First-principles data

[r2SCAN meta-GGA] Cu (copper) [Fm-3m], interstitial N paired with Ni substituting for Cu, supercell size: 108 sites: Ni-N distance (in the most stable configuration found) = 1.80 Å
[HSE06 hybrid DFT] GaAlSb2 [P-4m2], Ru replacing Ga, alloy with an ordered atomic arrangement: highest stable charge = 1 e
[RPBE//r2SCAN+rVV10] hydroxylated MgO(111), with 13.1 bridging OH per nm², after adsorbing 4.4 HCl per nm², removal of one surface atom as MgCl2(g), 0.92 nm² cell (remark: not checked against measurements; a rebuilt layer, which a real surface needn't reach; an upper bound): removal energy (at the easiest site found, with any ligands taken from the surface) = 1.89 eV
[r2SCAN meta-GGA] MoN [Pnma], Ga migration by the vacancy mechanism, on Mo's site, paired with a vacancy of Mo, axes b < c < a (remark: a structure wasn't relaxed in its final electronic state): Bader charge of Ga (in the lowest state) = 1.62 e, magnetic moment of Ga (in the lowest state) = 0 μB, relaxation volume (in the lowest state) = -1.5 Å³, shortest Ga-N distance (in the lowest state) = 1.82 Å
[r2SCAN meta-GGA] low-density amorphous structure of InGaZnO4 at 4.75 grams per cubic centimetre, Zn atom (bonded to 4 O; 3.33 Å from the defect) at interstitial H (charge +1; as a hydroxyl; nearest metals Ga at 2.4 Å, Zn at 2.6 Å, In at 2.7 Å, Ga at 3.2 Å and Zn at 3.3 Å) (remark: not checked against measurements; a learned potential made the glass; includes a lasting rearrangement of the glass; without the cell's charged background, about 0.2 eV higher per unit of positive charge; with the core hole its sign may differ): initial-state Zn 1s binding-energy shift (relative to its element's mean in the defect-free film) = -0.24 eV, initial-state Zn 1s binding-energy shift (relative to the same atom without the defect) = -0.08 eV
[LAK on r2SCAN geometries] a-In–Ga–Zn–O with cation ratio In:Ga:Zn = 3:1:2, O atom (bonded to 2 In and 2 Zn; 3.24 Å from the defect) at interstitial H (charge +1; as a hydroxyl; nearest metals Zn at 2.3 Å, Zn at 2.5 Å, Zn at 2.8 Å, Ga at 3.1 Å and Zn at 3.1 Å) (remark: such values missed their lab check; a learned potential made the glass; the sign means little, as η is near 1): quadrupole coupling C_Q of ¹⁷O = -1.71 MHz
[r2SCAN+rVV10] α-cristobalite SiO2(101) with 4.9 single silanols per nm², band of the Si-O stretch of O bonded to Al and Si (mixed with the Al-O stretch of O bonded to Al and Si; one mode per cell) at the reacting site after the step O-SiMe3* + Al2Me6 → O-Al2Me5* + SiMe4 (earlier: SiMe3(NMe2) binds at O-H and loses NMe2 as HNMe2), 1.6 nm² cell (remark: such values missed their lab check in r2SCAN+rVV10; the product may have lower forms): harmonic wavenumber = 1101 cm-1, harmonic wavenumber with D in place of H = 1100 cm-1
[r2SCAN meta-GGA] tetragonal (P42/nmc) ZrO2 with Sr on 3.12% of the cation sites, compensating vacancies on 1.56% of the O sites and uncompensated vacancies on 3.12% of the O sites, stress-free, one quasi-random Zr31SrO61 cell (remark: not checked against measurements; the tetragonal cell is distorted, and is tetragonal only on average; the atoms moved further after the cell was relaxed, which leaves some stress): mean optical permittivity = 5.40
[r2SCAN meta-GGA] additional Ar atom in a-Ti35Al15N50, mean across supercells (remark: not checked against measurements; a site's energy may be too low, if the glass itself settled; a cell of the glass isn't fully settled; a most stable site has a host atom moved to another place, and a lower one may have been missed; the glass itself settled at a site, which makes this unsure; a learned potential made the glass): zero-point correction to the solution energy at the most stable site (from Ar gas) = 0.04 eV
[r2SCAN+rVV10] isolated Os adatom on a 1T-HfS2 monolayer (remark: this method missed its lab check on barriers; assumes that the spin changes freely along the path): hopping diffusion barrier in the easiest direction = 0.849 eV
[HSE06 on r2SCAN geometries] Ga2O3 with an amorphous structure, Ga atom (with a share of the trapped electrons; neighbours O at 1.89, 1.90 and 1.93 Å; nearest metal Ga at 2.52 Å; 4.05 Å from the defect) at an O vacancy holding one H (charge -1; as H on metal; the missing O was bonded to 3 Ga; nearest metals Ga at 2.0 Å, Ga at 2.0 Å, Ga at 2.6 Å, Ga at 2.7 Å and Ga at 3.0 Å) (remark: such values missed their lab check; a learned potential made the glass; metals trap two of the electrons): quadrupole coupling C_Q of ⁷¹Ga = -19.5 MHz, field-gradient asymmetry η = 0.55
[HSE06-D3(BJ) on r2SCAN+rVV10 geometries] bilayer of GaSe-type GaInTe2 (Te-Ga-In-Te from the bottom) midway between AbbA BaaB and AbbA CbbC stacking, stacking listed bottom to top, anions in uppercase (remark: not checked against measurements): electrostatic potential step (vacuum above minus below) = -223.3 mV
[rev-vdW-DF2//r2SCAN+rVV10] rearranged, initially bare m-ZrO2(001) slab with O replaced at an areal density of 2.8 nm⁻² by 2 Cl per O, reaction O(surface) + 2 HCl(g) → 2 Cl(surface) + H2O(g), periodic surface cell, 1.07 nm² in area (remark: not checked against measurements; a rebuilt layer, which a real surface needn't reach): mean reaction energy (from zero up to this coverage) = -1.71 eV, mean reaction energy (from 0.9 per nm² up to this coverage) = -1.22 eV
[r2SCAN meta-GGA] a-In–Ga–Zn–O with cation ratio In:Ga:Zn = 3:1:1, O atom (bonded to 3 In and 1 Zn; 3.74 Å from the defect) at an O vacancy (charge +2; the missing O was bonded to 3 In; nearest metals In at 2.4 Å, In at 2.5 Å, In at 3.0 Å, Zn at 3.1 Å and In at 3.2 Å) (remark: not checked against measurements; a learned potential made the glass; without the cell's charged background, about 0.2 eV higher per unit of positive charge; with the core hole its sign may differ): initial-state O 1s binding-energy shift (relative to its element's mean in the defect-free film) = -0.39 eV, initial-state O 1s binding-energy shift (relative to the same atom without the defect) = -0.05 eV
[r2SCAN meta-GGA] amorphous oxide of In and Zn in the atomic ratio 2:1, O atom (bonded to 4 In; 3.10 Å from the defect) at interstitial H (charge +1; as a hydroxyl; nearest metals Zn at 2.4 Å, In at 2.5 Å, Zn at 2.5 Å, In at 2.9 Å and Zn at 3.1 Å) (remark: not checked against measurements; a learned potential made the glass; without the cell's charged background, about 0.2 eV higher per unit of positive charge; with the core hole its sign may differ): initial-state O 1s binding-energy shift (relative to its element's mean in the defect-free film) = 0.11 eV, initial-state O 1s binding-energy shift (relative to the same atom without the defect) = 0.13 eV
[harmonic transition-state theory on r2SCAN+rVV10//rev-vdW-DF2] reaction Ir(EtCp)(CO)2* → Ir(EtCp)(CO)* + CO* on Ir(111) (remark: the same calculation in rev-vdW-DF2 missed its lab check on barriers; an adsorbate's ring lies on the surface, and has nearly left its metal): log10 of the forward rate constant in s⁻¹ (200 °C) = 10.7, log10 of the forward rate constant in s⁻¹ (300 °C) = 11.1, log10 of the forward rate constant in s⁻¹ (400 °C) = 11.4